Calculated properties

initially bare Si0.5Ge0.5(100), with buckled dimers (p(2×2)), after adsorbing 8.2 Br per nm², removal of one surface atom as GeBr4(g), 1.23 nm² slab cell; rev-vdW-DF2//r2SCAN+rVV10 (remark: not checked against measurements; a rebuilt layer, which a real surface needn't reach; an upper bound; one random arrangement of the alloy); removal energy at the easiest site found, with any ligands taken from the surface 2.95 eV
InGaZnO4 in the amorphous phase, Zn atom (bonded to 4 O; 3.28 Å from the defect) at an O vacancy holding two H (charge 0; as two H on metals; the missing O was bonded to 1 Ga and 2 Zn; nearest metals Zn at 1.5 Å, Zn at 2.7 Å, Zn at 2.8 Å, Zn at 3.5 Å and Ga at 3.5 Å); LAK on r2SCAN geometries (remark: such values missed their lab check; a learned potential made the glass; the structure isn't a minimum in HSE06; includes a lasting rearrangement of the glass; the sign means little, as η is near 1); ⁶⁷Zn NQCC (C_Q) -24.3 MHz
gaseous PCl, name: phosphorus monochloride; ωB97X-D3(BJ); distance between P and Cl 2.011 Å
clean ruthenium (0001) surface, reaction [C5H6O2]H* + RuCp2 → [C5H6O2]Ru(C5H5)* + CpH (RuCp2 = bis(cyclopentadienyl)ruthenium) at a full inhibitor layer of acetylacetone (enol) (bound by Hacac → C5H7O2* + ½ H2; 2.5 per nm²), less one molecule per cell,, in-plane cell area 1.57 nm², pressure of the gas 10 Pa; transition-state theory on optB88-vdW//r2SCAN+rVV10 (remark: not checked against measurements; from a constrained structure, not a true saddle; with estimated vibrations); log10 of the net rate per site in s⁻¹ at 150 °C, ignoring competing reactions -0.3; log10 of the net rate per site in s⁻¹ at 250 °C, ignoring competing reactions -0.3; log10 of the net rate per site in s⁻¹ at 350 °C, ignoring competing reactions -0.3
lone Ni ad-atom directly on AlN(10-10), with no layer in between; transition-state theory on rev-vdW-DF2 with r2SCAN+rVV10's prefactor (remark: the same calculation in r2SCAN+rVV10 missed its lab check on barriers; functionals disagree on its spin); hop frequency per pathway in the second easiest direction at 25 °C 2.5e-13 s⁻¹; hop frequency per pathway in the second easiest direction at 100 °C 3.4e-08 s⁻¹; hop frequency per pathway in the second easiest direction at 250 °C 0.025 s⁻¹; hop frequency per pathway in the second easiest direction at 400 °C 44 s⁻¹
nonpolar o-phase (Pbcn) ZrO2 (101) film with 7 layers of metal ions and vacuum on both sides, Miller indices referred to a 5.0 × 5.6 × 5.2 Å cell, clean surface; HSE06 on r2SCAN+rVV10 geometries (remark: not checked against measurements; the Pbcn crystal isn't quite a minimum; the k-mesh can miss a band edge); bulk-based electron affinity of the surface with the higher vacuum level 1.33 eV; depth of the bulk conduction band minimum below vacuum on the lower-vacuum-level side 0.67 eV
tetragonal P4mm PbTiO3(001) slab between two Rh-terminated RhAl(001) contacts held at the same potential, 16 cation planes thick, ending in TiO2 below and PbO above, CsCl-type RhAl strained to fit the film, abrupt single-domain model, polarized toward the top interface; r2SCAN+rVV10 (remark: not checked against measurements); bulk-averaged out-of-plane polar cation–anion offset Δz_bulk 0.41 Å
amorphous SiO2 with 4.1 OH per nm², band of the Si-O stretch of OH bonded to Si (mixed with the motion of the slab's own bonds; bend of OH bonded to Si; 6 modes per cell) at the reacting site before the step O-H* + O-MoCl4* → (O)2MoCl3* + HCl (earlier: MoCl5 binds at O-H and loses Cl as HCl), 1.5 nm² cell; rev-vdW-DF2 (remark: such values missed their lab check in r2SCAN+rVV10; one small patch, and a learned potential made the glass); harmonic freq. (intensity-weighted avg.) 969 cm^-1
In-Ga-Zn oxide (amorphous, 1:1:4 metal atomic ratio), O atom (bonded to 4 Zn; 3.06 Å from the defect) at an O vacancy holding one H (charge +1; as H on metal; the missing O was bonded to 1 In and 2 Zn; nearest metals Zn at 1.8 Å, In at 2.0 Å, Zn at 3.0 Å, Zn at 3.1 Å and Ga at 3.1 Å); r2SCAN meta-GGA (remark: such values missed their lab check; a learned potential made the glass); ¹⁷O quadrupole coupling constant (C_Q) 3.24 MHz; EFG asymmetry parameter η 0.29
amorphous indium zinc oxide with an atomic In:Zn ratio of 1:2, O atom (bonded to 1 In and 2 Zn at 1.97 to 2.05 Å), defect-free, melt-quenched sample 2; HSE06 on r2SCAN geometries (remark: such values missed their lab check; a learned potential made the glass; the sign means little, as η is near 1); ¹⁷O quadrupole coupling constant (C_Q) -3.61 MHz
scandium trialuminide [Pm-3m], L12 structure, in shear on (111) along [1-10], other stresses relaxed; r2SCAN meta-GGA; true (Cauchy) shear stress when sheared by 1.4% 1.18 GPa; true (Cauchy) shear stress when sheared by 3.5% 2.88 GPa; true (Cauchy) shear stress when sheared by 7% 5.29 GPa; true (Cauchy) shear stress when sheared by 10.5% 6.83 GPa; true (Cauchy) shear stress when sheared by 14% 7.62 GPa; true (Cauchy) shear stress when sheared by 17.5% 8.16 GPa
LaF3(0001), ligand transfer F* + Si(CH3)4 → CH3* + SiF(CH3)3, which hands CH3 to a top La atom (originally bonded to 9 F), 1.33 nm² cell; transition-state theory on RPBE//r2SCAN+rVV10 (remark: r2SCAN+rVV10 missed its lab check on barriers); log10 of the gas-surface reaction rate per open site in s⁻¹ at 1 Torr and 150 °C, gas phase as the initial state -35.5; log10 of the gas-surface reaction rate per open site in s⁻¹ at 1 Torr and 250 °C, gas phase as the initial state -28.6; log10 of the gas-surface reaction rate per open site in s⁻¹ at 1 Torr and 350 °C, gas phase as the initial state -23.8
hafnium dioxide [Pca2_1], oxygen-site carbon, charge -1, spin 1/2, on the O site with 4 Hf at a mean 2.18 Å, about C1 symmetry, nucleus: O with 4 Hf at 2.12 to 2.26 Å, 2.53 Å from the atom with the most spin; PBEsol on HSE06 geometries (remark: the electron may be partly the host's own); ¹⁷O A_iso -27.7 MHz; ¹⁷O axial hyperfine parameter b with A∥ = a + 2b -11.4 MHz; eQV_zz/h at the ¹⁷O nucleus -1.13 MHz; spin-up minus spin-down electron count in the atom's Voronoi cell 0.075 electrons
CaF2-type cobalt disilicide, cobalt-site rhodium; r2SCAN meta-GGA (remark: not checked against measurements); relaxation volume 6.9 Å³; rate of change of formation energy with (001) in-plane biaxial tensile strain -67 meV/%; formation energy change per unit tensile strain under [100] uniaxial stress -21 meV/%
step H2O* + Cl* → HCl* + OH* on the Ru/Si-terminated (110) facet of RuSi in the CsCl structure; rev-vdW-DF2; stretched O-H bond length in the TS geometry (bond breaking) 2.61 Å; r(H···Cl) of the newly forming bond in the transition structure 1.30 Å; ν_imag of the transition state (magnitude, slab frozen) 229 cm^-1; q_ads(TS), net Bader charge -0.83 e; ZPVE correction to the forward barrier height -0.12 eV
surface step cyclo[CH(SiI)CHCHCHCH]* → (Cp)* + SiI* on the Si-terminated C54-TiSi2(111) surface; RPBE//rev-vdW-DF2 (remark: not checked against measurements; the surface itself rearranges); reaction energy with each species adsorbed separately -0.08 eV